[SevenNet-l3i5+D3(BJ) (machine-learned potential)] 2H-AlP(10-10) surface, slab thickness = 13.4 Å: surface energy = 1.0 J/m²
[revPBE+D3(BJ)] orthorhombic MgCu2O3(1 0 0) surface in Pmmn, slab thickness = 8.1 Å (remark: doubtful: it includes the strain energy of another functional's geometry): surface energy = 1.3 J/m²